Simulation summary

At the r2SCAN level, cubic Mg4Ag3F12 in Im-3, cubic shows a √⟨u²⟩ per Cartesian component for Ag at 0 K of 0.044 angstrom, a √⟨u²⟩ per Cartesian component for Mg at 0 K of 0.050 angstrom and a √⟨u²⟩ per Cartesian component for F at 0 K of 0.065 angstrom. According to r2SCAN, the Si 2p core level of FeB-type TiSi in Pnma (reference: silicon, in space group 227) has an electron binding energy with the Fermi level taken as zero of 98.67 eV, a XPS chemical shift of -0.12 eV, a core-level binding energy shift due to initial-state effects of 0.10 eV and a final-state contribution to the core-level shift of -0.22 eV. According to r2SCAN+rVV10, monoclinic Al2ZnTe2Se2 in C2, monoclinic has a F_vib including zero-point energy at 50 K of 32 meV atom⁻¹, a F_vib including zero-point energy at 100 K of 27 meV atom⁻¹, a F_vib including zero-point energy at 200 K of 6 meV atom⁻¹, a F_vib including zero-point energy at 298 K of -25 meV atom⁻¹, a F_vib including zero-point energy at 600 K of -164 meV atom⁻¹ and a F_vib including zero-point energy at 1000 K of -407 meV atom⁻¹. According to r2SCAN+rVV10, tetragonal GdKTe4 in P4/nbm, tetragonal (at 600 kelvin) has a median mean free path of heat-carrying phonons of 9.5 nm, a median velocity of the phonons responsible for heat conduction of 1.7 km s⁻¹ and a κ-weighted median phonon relaxation time of 4.6 ps.